Relaxed structures from a DFT study of SiHCl2 adsorbed on Ni-terminated δ-Ni2Si(100) (axes b < a < c) precovered with 2.9 CH2CHCH2 per nm²

They can include metastable forms and reference structures, such as a clean host or a free molecule. Learned potentials proposed many of the starting structures, and made any amorphous part.

A slab (C9Cl2H16Ni48Si25), relaxed in rev-vdW-DF2 with the first 32 atoms held:
100
Lattice="10.2355 0 0 -0.551 10.2207 0 0 0 22.5" pbc="T T F"
Ni 0.311 1.679 6
Ni 7.85 4.234 6
Ni 5.154 6.789 6
Ni 2.457 9.344 6
Ni 4.737 0.949 6.646
Ni 2.041 3.504 6.646
Ni 9.58 6.059 6.646
Ni 6.883 8.614 6.646
Si 9.008 0.055 6.872
Si 6.311 2.61 6.872
Si 3.615 5.165 6.872
Si 0.918 7.72 6.872
Si 2.542 1.332 7.232
Si -0.155 3.887 7.232
Si 7.384 6.443 7.232
Si 4.687 8.998 7.232
Ni 8.507 2.226 7.459
Ni 5.81 4.782 7.459
Ni 3.114 7.337 7.459
Ni 0.417 9.892 7.459
Ni 6.777 0.401 8.104
Ni 4.081 2.956 8.104
Ni 1.384 5.511 8.104
Ni 8.923 8.067 8.104
Ni 0.762 2.154 8.508
Ni 8.3 4.709 8.508
Ni 5.604 7.264 8.508
Ni 2.907 9.819 8.508
Ni 9.268 0.329 9.154
Ni 6.571 2.884 9.154
Ni 3.874 5.439 9.154
Ni 1.178 7.994 9.154
Si 4.999 1.211 9.328
Si 2.302 3.773 9.314
Si 9.839 6.331 9.309
Si 7.137 8.901 9.362
Si 8.746 2.483 9.742
Si 6.063 5.054 9.72
Si 3.366 7.595 9.755
Si 0.642 10.162 9.759
Ni 2.782 1.598 9.921
Ni 0.078 4.117 9.904
Ni 7.642 6.719 9.902
Ni 4.939 9.259 9.987
Ni 1.775 5.903 10.514
Ni 4.578 3.431 10.594
Ni 9.337 8.575 10.625
Ni 7.278 0.909 10.658
Ni 7.822 4.256 10.987
Ni 0.202 1.627 11.131
Ni 5.257 6.785 11.059
Ni 2.412 9.385 11.064
Ni 9.55 6.016 11.537
Ni 4.704 0.888 11.565
Ni 1.966 3.438 11.559
Ni 6.882 8.643 11.617
Si 3.684 5.12 11.921
Si 6.232 2.55 12.036
Si 0.864 7.668 11.957
Ni 3.076 7.27 12.076
Si 8.915 0.084 12.225
Si 2.486 1.232 12.194
Si -0.207 3.888 12.199
Si 7.373 6.459 12.214
Si 4.663 8.923 12.362
Ni 8.433 2.385 12.631
Ni 5.886 4.751 12.623
Ni 0.333 9.837 12.565
Ni 3.993 2.91 12.915
Ni 1.421 5.436 12.917
Ni 6.739 0.486 13.026
Ni 8.925 7.971 13.016
Si 2.228 3.631 14.007
C 4.515 8.811 14.327
C 8.199 3.433 14.425
H 3.792 3.208 14.476
H 8.88 4.288 14.521
C 6.801 3.791 14.585
C 6.249 5.079 14.645
C 0.093 9.624 14.602
H 5.19 8.007 14.655
H 3.488 8.599 14.657
C 4.986 10.173 14.709
H 4.763 0.722 14.791
H 6.11 2.964 14.778
H 6.904 5.931 14.824
H 0.692 7.566 14.787
C -0.181 8.224 14.785
H 10.105 0.107 14.924
H 1.106 9.943 14.873
H 5.224 5.188 15.011
C 8.806 7.614 15.013
C 6.838 0.274 15.076
H 8.524 2.604 15.067
Cl 2.223 5.587 15.14
H 8.82 6.559 15.296
H 7.012 9.707 15.277
Cl 1.18 2.519 15.424
H 7.961 8.187 15.399
H 7.045 1.236 15.546

A slab (C9Cl2H16Ni48Si25), relaxed in rev-vdW-DF2 with the first 32 atoms held:
100
Lattice="10.2355 0 0 -0.551 10.2207 0 0 0 22.5" pbc="T T F"
Ni 0.311 1.679 6
Ni 7.85 4.234 6
Ni 5.154 6.789 6
Ni 2.457 9.344 6
Ni 4.737 0.949 6.646
Ni 2.041 3.504 6.646
Ni 9.58 6.059 6.646
Ni 6.883 8.614 6.646
Si 9.008 0.055 6.872
Si 6.311 2.61 6.872
Si 3.615 5.165 6.872
Si 0.918 7.72 6.872
Si 2.542 1.332 7.232
Si -0.155 3.887 7.232
Si 7.384 6.443 7.232
Si 4.687 8.998 7.232
Ni 8.507 2.226 7.459
Ni 5.81 4.782 7.459
Ni 3.114 7.337 7.459
Ni 0.417 9.892 7.459
Ni 6.777 0.401 8.104
Ni 4.081 2.956 8.104
Ni 1.384 5.511 8.104
Ni 8.923 8.067 8.104
Ni 0.762 2.154 8.508
Ni 8.3 4.709 8.508
Ni 5.604 7.264 8.508
Ni 2.907 9.819 8.508
Ni 9.268 0.329 9.154
Ni 6.571 2.884 9.154
Ni 3.874 5.439 9.154
Ni 1.178 7.994 9.154
Si 9.834 6.325 9.242
Si 4.99 1.225 9.341
Si 2.305 3.769 9.333
Si 7.141 8.886 9.309
Si 6.058 5.038 9.748
Si 8.737 2.473 9.759
Si 3.345 7.581 9.778
Si 0.667 10.159 9.762
Ni 0.082 4.124 9.881
Ni 7.628 6.702 9.88
Ni 4.929 9.253 9.908
Ni 2.79 1.594 9.956
Ni 7.217 0.85 10.6
Ni 4.523 3.467 10.609
Ni 1.782 5.931 10.567
Ni 9.393 8.542 10.575
Ni 5.199 6.792 11.039
Ni 2.473 9.399 11.038
Ni 0.263 1.66 11.076
Ni 7.813 4.182 11.106
Ni 9.538 6.005 11.42
Ni 6.896 8.572 11.533
Ni 4.734 0.933 11.58
Ni 1.976 3.453 11.564
Si 6.254 2.572 12.021
Si 0.89 7.675 12.026
Si 8.445 10.18 12.041
Si 3.491 5.103 12.056
Si 10.014 3.822 12.165
Si 7.345 6.385 12.17
Ni 3.11 7.314 12.207
Si 4.695 8.983 12.223
Si 2.534 1.312 12.302
Ni 8.439 2.144 12.525
Ni 5.755 4.783 12.512
Ni 0.407 9.854 12.462
Ni 8.942 7.824 12.941
Ni 6.794 0.298 13.012
Ni 4.06 2.941 12.988
Ni 1.236 5.493 12.952
C 7.873 1.75 14.547
C 5.824 4.931 14.523
H 8.518 5.807 14.639
C 9.174 6.684 14.576
C 4.529 4.321 14.715
H 3.695 5.03 14.748
Si 0.657 9.92 14.664
H 8.886 2.112 14.774
H 7.079 2.444 14.826
H 5.866 5.997 14.771
C 0.35 6.329 14.777
C 7.639 0.363 14.858
H 6.696 4.374 14.882
C 0.826 5.019 14.905
C 4.234 2.97 14.997
H 0.119 4.191 14.995
H 1.035 7.14 15.04
H 7.966 9.939 14.973
C 5.812 10 14.952
H 5.475 0.375 15.165
H 5.734 8.943 15.212
H 5.047 2.301 15.292
H 8.832 7.474 15.269
H 3.258 2.726 15.419
H 1.799 4.846 15.369
Cl 2.557 9.279 15.352
Cl 0.978 1.596 15.593
H -0.224 9.141 15.59

A slab (C9Cl2H16Ni48Si25), relaxed in rev-vdW-DF2 with the first 32 atoms held:
100
Lattice="10.2355 0 0 -0.551 10.2207 0 0 0 22.5" pbc="T T F"
Ni 0.311 1.679 6
Ni 7.85 4.234 6
Ni 5.154 6.789 6
Ni 2.457 9.344 6
Ni 4.737 0.949 6.646
Ni 2.041 3.504 6.646
Ni 9.58 6.059 6.646
Ni 6.883 8.614 6.646
Si 9.008 0.055 6.872
Si 6.311 2.61 6.872
Si 3.615 5.165 6.872
Si 0.918 7.72 6.872
Si 2.542 1.332 7.232
Si -0.155 3.887 7.232
Si 7.384 6.443 7.232
Si 4.687 8.998 7.232
Ni 8.507 2.226 7.459
Ni 5.81 4.782 7.459
Ni 3.114 7.337 7.459
Ni 0.417 9.892 7.459
Ni 6.777 0.401 8.104
Ni 4.081 2.956 8.104
Ni 1.384 5.511 8.104
Ni 8.923 8.067 8.104
Ni 0.762 2.154 8.508
Ni 8.3 4.709 8.508
Ni 5.604 7.264 8.508
Ni 2.907 9.819 8.508
Ni 9.268 0.329 9.154
Ni 6.571 2.884 9.154
Ni 3.874 5.439 9.154
Ni 1.178 7.994 9.154
Si 2.29 3.771 9.225
Si 4.997 1.197 9.303
Si 9.837 6.335 9.338
Si 7.125 8.889 9.325
Si 8.765 2.494 9.749
Si 3.361 7.589 9.744
Si 6.032 5.066 9.766
Si 0.675 10.128 9.762
Ni 2.792 1.578 9.869
Ni 0.089 4.158 9.885
Ni 7.624 6.716 9.908
Ni 4.917 9.235 9.981
Ni 7.229 0.853 10.524
Ni 4.504 3.418 10.589
Ni 1.843 5.981 10.619
Ni 9.342 8.537 10.594
Ni 7.854 4.319 10.987
Ni 0.33 1.636 11.06
Ni 5.111 6.828 11.145
Ni 2.472 9.262 11.137
Ni 2.018 3.461 11.398
Ni 4.699 0.9 11.546
Ni 9.584 6.021 11.58
Ni 6.848 8.654 11.583
Si 6.263 2.59 11.8
Si 8.963 0.042 12.024
Si 3.611 5.091 12.001
Si 0.853 7.658 11.991
Si 2.481 1.236 12.125
Si -0.156 3.858 12.197
Si 7.348 6.469 12.206
Ni 8.515 2.284 12.275
Si 4.7 9.014 12.41
Ni 5.82 4.733 12.454
Ni 0.349 9.826 12.532
Ni 2.971 7.211 12.59
Ni 6.813 0.596 12.923
Ni 3.898 2.864 12.944
Ni 8.865 8.025 12.985
Ni 1.449 5.156 13.058
Si 7.659 2.234 14.289
C 4.513 8.716 14.368
H 6.548 1.053 14.521
H 0.903 2.934 14.497
C 3.182 8.096 14.465
C -0.085 9.657 14.55
C 1.544 3.822 14.58
C 2.98 6.723 14.621
H 5.329 8.032 14.644
H 2.334 8.771 14.572
H 9.993 0.243 14.761
H 2.778 1.308 14.84
C 3.468 2.155 14.81
C 2.957 3.462 14.787
Cl 6.498 4.055 14.752
H 3.848 6.099 14.839
C 9.671 8.323 14.858
H 4.596 9.662 14.915
H 0.914 9.887 14.942
H 2.023 6.374 15.021
C 8.315 7.962 14.957
H 0.185 7.553 15.066
H 7.554 8.736 15.079
H 3.621 4.243 15.163
H 4.451 1.978 15.254
H 8.057 6.967 15.328
H 1.142 4.476 15.374
Cl 8.67 2.061 16.12

A slab (C9Cl2H16Ni48Si25), relaxed in rev-vdW-DF2 with the first 32 atoms held:
100
Lattice="10.2355 0 0 -0.551 10.2207 0 0 0 22.5" pbc="T T F"
Ni 0.311 1.679 6
Ni 7.85 4.234 6
Ni 5.154 6.789 6
Ni 2.457 9.344 6
Ni 4.737 0.949 6.646
Ni 2.041 3.504 6.646
Ni 9.58 6.059 6.646
Ni 6.883 8.614 6.646
Si 9.008 0.055 6.872
Si 6.311 2.61 6.872
Si 3.615 5.165 6.872
Si 0.918 7.72 6.872
Si 2.542 1.332 7.232
Si -0.155 3.887 7.232
Si 7.384 6.443 7.232
Si 4.687 8.998 7.232
Ni 8.507 2.226 7.459
Ni 5.81 4.782 7.459
Ni 3.114 7.337 7.459
Ni 0.417 9.892 7.459
Ni 6.777 0.401 8.104
Ni 4.081 2.956 8.104
Ni 1.384 5.511 8.104
Ni 8.923 8.067 8.104
Ni 0.762 2.154 8.508
Ni 8.3 4.709 8.508
Ni 5.604 7.264 8.508
Ni 2.907 9.819 8.508
Ni 9.268 0.329 9.154
Ni 6.571 2.884 9.154
Ni 3.874 5.439 9.154
Ni 1.178 7.994 9.154
Si 4.983 1.21 9.316
Si 2.293 3.761 9.304
Si 9.827 6.333 9.312
Si 7.139 8.879 9.339
Si 8.751 2.488 9.739
Si 6.054 5.038 9.754
Si 3.364 7.602 9.752
Si 0.646 10.142 9.778
Ni 0.091 4.153 9.9
Ni 4.944 9.262 9.936
Ni 2.762 1.565 9.975
Ni 7.62 6.69 9.964
Ni 4.47 3.368 10.497
Ni 7.264 0.869 10.611
Ni 1.819 5.995 10.574
Ni 9.326 8.501 10.555
Ni 7.924 4.251 11.045
Ni 5.182 6.865 11.039
Ni 0.268 1.767 11.087
Ni 2.532 9.346 11.07
Ni 4.739 0.919 11.546
Ni 2.01 3.497 11.536
Ni 9.568 6.072 11.551
Ni 6.897 8.593 11.586
Si 6.277 2.561 11.981
Si 3.566 5.127 11.986
Si 8.972 0.028 12.098
Ni 5.772 4.743 12.085
Si 0.902 7.701 12.07
Ni 0.421 9.916 12.15
Si -0.176 3.913 12.224
Si 2.53 1.332 12.341
Si 7.36 6.416 12.343
Si 4.717 8.988 12.303
Ni 3.134 7.319 12.421
Ni 8.466 2.257 12.548
Ni 4.086 2.966 12.846
Ni 6.763 0.405 12.999
Ni 1.379 5.509 12.962
Ni 9.022 8.119 12.956
C 2.986 1.733 14.28
C 7.307 6.315 14.308
H 3.814 2.5 14.523
C 8.062 2.534 14.522
Si 2.698 6.56 14.464
H 3.401 0.767 14.611
H 1.395 5.461 14.557
H 6.436 6.903 14.631
H 7.236 3.242 14.65
H 7.209 5.281 14.661
C 8.605 6.944 14.675
C 7.761 1.153 14.801
H 9.466 6.279 14.785
H 9.019 2.896 14.913
H 1.44 3.161 14.902
H 8.637 0.528 14.987
C 6.477 0.586 14.985
C 8.731 8.287 14.997
C 1.781 2.132 15.052
H 5.625 1.248 15.157
H 7.821 8.863 15.163
H 9.655 8.669 15.432
H 5.85 9.825 15.461
Cl 4.08 5.449 15.595
C 1.123 1.322 15.891
Cl 2.051 7.969 15.877
H 1.447 0.293 16.061
H 0.256 1.673 16.453

A slab (C9Cl2H16Ni48Si25), relaxed in rev-vdW-DF2 with the first 32 atoms held:
100
Lattice="10.2355 0 0 -0.551 10.2207 0 0 0 22.5" pbc="T T F"
Ni 0.311 1.679 6
Ni 7.85 4.234 6
Ni 5.154 6.789 6
Ni 2.457 9.344 6
Ni 4.737 0.949 6.646
Ni 2.041 3.504 6.646
Ni 9.58 6.059 6.646
Ni 6.883 8.614 6.646
Si 9.008 0.055 6.872
Si 6.311 2.61 6.872
Si 3.615 5.165 6.872
Si 0.918 7.72 6.872
Si 2.542 1.332 7.232
Si -0.155 3.887 7.232
Si 7.384 6.443 7.232
Si 4.687 8.998 7.232
Ni 8.507 2.226 7.459
Ni 5.81 4.782 7.459
Ni 3.114 7.337 7.459
Ni 0.417 9.892 7.459
Ni 6.777 0.401 8.104
Ni 4.081 2.956 8.104
Ni 1.384 5.511 8.104
Ni 8.923 8.067 8.104
Ni 0.762 2.154 8.508
Ni 8.3 4.709 8.508
Ni 5.604 7.264 8.508
Ni 2.907 9.819 8.508
Ni 9.268 0.329 9.154
Ni 6.571 2.884 9.154
Ni 3.874 5.439 9.154
Ni 1.178 7.994 9.154
Si 7.131 8.883 9.25
Si 4.984 1.219 9.342
Si 2.295 3.768 9.352
Si 9.844 6.317 9.351
Si 8.746 2.477 9.786
Si 6.046 5.013 9.79
Si 3.352 7.598 9.762
Si 0.643 10.14 9.77
Ni 7.621 6.68 9.881
Ni 4.928 9.256 9.911
Ni 2.774 1.58 9.971
Ni 0.099 4.144 9.962
Ni 9.312 8.446 10.543
Ni 7.163 0.883 10.568
Ni 4.505 3.369 10.574
Ni 1.832 5.984 10.585
Ni 0.375 1.784 11.029
Ni 7.97 4.315 10.994
Ni 5.16 6.825 11.049
Ni 2.494 9.376 11.031
Ni 6.859 8.573 11.437
Ni 4.697 0.926 11.587
Ni 2.055 3.509 11.611
Ni 9.611 6.051 11.618
Si 8.947 0.04 11.962
Si 3.641 5.147 12.048
Ni 0.354 9.876 12.113
Si 6.239 2.491 12.209
Ni 5.882 4.751 12.182
Si 7.423 6.434 12.209
Si 0.84 7.704 12.166
Si 4.669 8.992 12.247
Ni 8.466 2.229 12.252
Si 2.499 1.319 12.369
Si -0.098 3.917 12.407
Ni 3.101 7.364 12.371
Ni 6.811 0.254 12.941
Ni 4.134 3.041 12.977
Ni 1.48 5.563 12.987
Ni 8.807 8.162 12.965
H 8.685 2.411 14.127
C 9.461 3.23 14.155
C 2.501 1.175 14.335
Si 2.68 6.773 14.468
H 3.102 0.288 14.581
H 0.134 2.757 14.56
H 1.579 5.495 14.601
H 1.484 1.046 14.735
C 3.151 2.452 14.742
H 6.876 4.043 14.788
H 6.745 7.757 14.786
C 7.402 8.635 14.816
C 6.731 9.924 14.812
H 5.149 1.693 15.02
C 4.515 2.581 14.973
H 2.498 3.299 14.974
C 8.968 4.345 14.997
C 8.773 8.416 14.99
H 7.898 0.525 15.208
C 7.68 4.644 15.217
H 9.117 7.426 15.299
H 9.417 9.252 15.274
H 5.744 9.878 15.297
H 9.748 4.985 15.426
H 4.895 3.483 15.452
Cl 4.288 6.055 15.61
H 7.39 5.49 15.842
Cl 1.818 8.112 15.823

A slab (C9H15Ni48Si24), relaxed in rev-vdW-DF2 with the first 32 atoms held:
96
Lattice="10.2355 0 0 -0.551 10.2207 0 0 0 22.5" pbc="T T F"
Ni 0.311 1.679 6
Ni 7.85 4.234 6
Ni 5.154 6.789 6
Ni 2.457 9.344 6
Ni 4.737 0.949 6.646
Ni 2.041 3.504 6.646
Ni 9.58 6.059 6.646
Ni 6.883 8.614 6.646
Si 9.008 0.055 6.872
Si 6.311 2.61 6.872
Si 3.615 5.165 6.872
Si 0.918 7.72 6.872
Si 2.542 1.332 7.232
Si -0.155 3.887 7.232
Si 7.384 6.443 7.232
Si 4.687 8.998 7.232
Ni 8.507 2.226 7.459
Ni 5.81 4.782 7.459
Ni 3.114 7.337 7.459
Ni 0.417 9.892 7.459
Ni 6.777 0.401 8.104
Ni 4.081 2.956 8.104
Ni 1.384 5.511 8.104
Ni 8.923 8.067 8.104
Ni 0.762 2.154 8.508
Ni 8.3 4.709 8.508
Ni 5.604 7.264 8.508
Ni 2.907 9.819 8.508
Ni 9.268 0.329 9.154
Ni 6.571 2.884 9.154
Ni 3.874 5.439 9.154
Ni 1.178 7.994 9.154
Si 9.829 6.321 9.244
Si 4.994 1.223 9.339
Si 2.301 3.774 9.322
Si 7.138 8.884 9.306
Si 8.74 2.478 9.746
Si 6.053 5.027 9.756
Si 3.351 7.588 9.777
Si 0.664 10.152 9.774
Ni 2.793 1.6 9.94
Ni 0.08 4.123 9.889
Ni 7.611 6.687 9.889
Ni 4.937 9.26 9.92
Ni 9.346 8.491 10.521
Ni 7.237 0.874 10.618
Ni 4.531 3.454 10.627
Ni 1.774 5.949 10.563
Ni 2.534 9.421 11.05
Ni 0.279 1.719 11.07
Ni 7.804 4.158 11.114
Ni 5.191 6.775 11.056
Ni 9.518 5.993 11.427
Ni 1.991 3.49 11.55
Ni 6.884 8.565 11.53
Ni 4.757 0.965 11.582
Si 3.506 5.132 12.045
Si 0.877 7.67 11.991
Si 8.442 10.175 12.002
Si 6.277 2.567 12.096
Si 10.02 3.851 12.193
Si 7.355 6.387 12.193
Ni 3.098 7.336 12.218
Si 4.7 8.988 12.237
Ni 0.424 9.872 12.208
Si 2.546 1.344 12.271
Ni 5.758 4.77 12.534
Ni 8.482 2.14 12.575
Ni 8.968 7.897 12.895
Ni 6.792 0.306 13.005
Ni 4.032 2.966 13.013
Ni 1.234 5.521 12.959
C 8.35 1.832 14.595
C 5.714 4.795 14.556
C 4.384 4.261 14.749
C 9.386 7.117 14.691
C 7.897 0.468 14.79
H 3.591 5.015 14.754
H 5.818 5.855 14.819
C 0.495 6.533 14.795
H 8.134 9.928 14.801
H 9.404 1.997 14.855
H 6.547 4.181 14.916
C 0.763 5.163 14.922
C 6.579 0.025 15.006
H 7.683 2.613 14.978
C 4.012 2.931 15.033
H 8.601 6.401 14.971
H 1.316 7.237 14.973
H -0.074 4.473 15.062
H 5.798 0.72 15.318
H 9.3 8.046 15.282
H 5.871 9.205 15.294
H 4.772 2.222 15.365
H 3.001 2.739 15.399
H 1.71 4.836 15.356
